| Formula | Symmetry | Case | Method | Remark | Hole effective mass m_h* harmonically averaged over directions [mₑ] |
|---|---|---|---|---|---|
| Cs3NbO8 | I-42m, no. 121 | on the lattice of Rb3NbO8 | PBEsol | doubtful | 3.103 |